First-principles data

formula & system & functional & remark & result \\
\hline
an isolated pair of neutral N and La atoms & lowest electronic state found & scalar-relativistic r2SCAN & - & HOMO energy at 0.5 Å -1.86 eV; HOMO energy at 0.6 Å -3.64 eV; HOMO energy at 0.7 Å -3.41 eV; HOMO energy at 0.8 Å -2.22 eV; HOMO energy at 0.9 Å -2.81 eV; HOMO energy at 1 Å -2.52 eV \\
amorphous WO3 surface bearing 4.1 OH groups per square nanometer, a model of the native oxide on W metal & reaction pyridine → C5H4N* + H* (by C-H scission), lateral cell area: 1.46 nm² & HSE06-D3(BJ)//r2SCAN+rVV10 & not checked against measurements; one patch of a glass that a learned potential made & reaction energy to the adsorbed products, relative to the separated reactants 0.41 eV \\
an extra Al atom in amorphous Cu50Zr50 & relaxed from the largest voids, mean over sites & r2SCAN & a learned potential made the glass & magnetic moment on Al at the transition state for the lowest-energy-barrier hop 0.0 μB; first-neighbor distance of Al at the saddle of the hop with the lowest activation energy 2.43 angstrom \\
reaction Ir(EtCp)* → Ir(cyclo[C(CHCH3)CHCHCHCH])* + H* on Ir(211) & - & optB88-vdW//rev-vdW-DF2 & this method puts whole depositions too far uphill & reaction energy with each species adsorbed separately -0.77 eV \\